Computed values

TiVCo₂Si₂ (P2₁/m, monoclinic), under biaxial strain of +2% in the (001) plane | DFT (LDA) | longest Co bond length in the first coordination shell 2.310 Å | out-of-plane strain ε⊥ for the (001) orientation -1.498 %